Simulation summary

With PBEsol (partly with r2SCAN force constants) + T-matrix and Boltzmann transport, we obtain for Er on Ga's site in ZnInGaO4 [R3m] (ordered model, neutral, 1e20 defects/cm³) (remark: the same calculation in r2SCAN missed its lab check; the real, disordered material conducts heat much less well) a κL ∥ c at 300 K of 14.6 W m-1 K-1. With RPBE on rescaled r2SCAN geometries, we obtain for an isolated [100] wire in vacuum, 1.36 nm in diameter, of orthorhombic TiSi2 (titanium disilicide) [Cmcm] (36 atoms/cell, cell formula Ti12Si24) (remark: functionals differ widely on its moments; its moments gain little, and may vanish with more k-points) an electronic density of states at the Fermi energy, N(EF) of 0.688 states/(eV atom). With r2SCAN+rVV10 on rescaled PBEsol geometries, we obtain for the (223) facet of cubic Pt (platinum) [Fm-3m] (unreconstructed (111) vicinal) (remark: not checked against measurements) a workfunction of 5.72 eV. When Pt (fcc, Fm-3m) is measured, the work function is 5.32 eV. Calculations on Ca on Hf's site next to Si on Hf's site in monoclinic HfO2 [P21/c] (charge -1, spin 1/2, about C1 symmetry, nucleus: Hf with 7 O at 1.99 to 2.27 Å, 2.24 Å from the atom with the most spin) with PBEsol on HSE06 geometries (remark: this charge is never the stable one) yield a ∫(ρ↑ − ρ↓) dV over the atom's Voronoi cell of -0.010 electrons.